Calculated properties

- GeSiO4 in Cc, No. 9, (010) facet, thickness t = 13.3 Å: MACE-MPA-0 (machine-learned potential) surface energy 1.47 J/m2
- YScN2 in P4/mmm, No. 123, (110) facet, thickness t = 11.7 Å: PET-OMAD-S (machine-learned potential) surface energy 1.07 J/m2
- SnSi3 in P3m1, No. 156, (11-20) facet, 6.0 Å thick hydrogen-passivated film: HSEsol ionization potential 5.50 eV
- Mo2AsP in Pmn2_1, No. 31, (100) facet, thickness t = 9.8 Å: r2SCAN (remark: doubtful: it includes the strain energy of another functional's geometry) surface energy 1.82 J/m2
- ZnSnO3 in C2/m, No. 12: PBEsol bulk modulus 129 GPa
- LiBC5 in Amm2, No. 38, (010) facet, thickness t = 3.8 Å: PBE surface energy 3.50 J/m2
- WMoN2 in P6_3/mmc, No. 194, neutral molybdenum on the tungsten site, periodic cell with 32 atoms: PBE density of states within about 0.4 eV of the Fermi level 0.423 states/eV per atom
- BaIn4Si3 in P4/mmm, Ge substituting for Si (8-fold site), 8.33% Ge: PBE lattice constant a 4.766 Å, lattice constant c 9.344 Å, mean distance from the doped site to its 8 nearest neighbours 2.981 Å, change in volume per atom 0.524 %
- Ga4AlP2As3 in I-4m2, No. 119, (100) facet, thickness t = 7.9 Å: PBEsol mean distance to the nearest neighbour 2.378 Å, distance between the film's outermost nuclei 6.697 Å, shortest distance between two atoms 2.324 Å
- TaNbO5 in Cm, No. 8, (010) facet, thickness t = 5.8 Å: PBE electron affinity 3.72 eV
- HfSSe in P3m1, No. 156, nanosheet, 4-layer: rSCAN (remark: doubtful) ionization potential 6.00 eV
- wurtzite GaN in P63mc, (10-10) surface, 8.4 Å film: PBE surface energy 1.53 J/m2